Crystal	System	Functional	Remark	log10 of the defect diffusion coefficient in cm²/s at 100 °C, with the Fermi level at the CBM and trapping at charge 0	log10 of the defect diffusion coefficient in cm²/s at 200 °C, with the Fermi level at the CBM and trapping at charge 0	log10 of the defect diffusion coefficient in cm²/s at 300 °C, with the Fermi level at the CBM and trapping at charge 0	log10 of the defect diffusion coefficient in cm²/s at 400 °C, with the Fermi level at the CBM and trapping at charge 0
oxygen vacancy (V_O) in low-density amorphous InGaZnO<sub>4</sub> (ρ = 4.75 g/cm³)	168-atom sample no. 2	HISS + transition-state theory with r2SCAN prefactors	a learned potential made the glass; not checked against measurements	-38.5	-30.3	-25.0	-21.2